1. Cu3In2AlO6 (C2/m), +1.5% uniaxial strain along [001]: PBE volume 12.9 Å³/atom
2. HfZrSn2S8 (P3m1, trigonal), (0001) biaxial strain, ε = -0.8%: PBE+D3(BJ) mean electron effective mass 0.60 m_e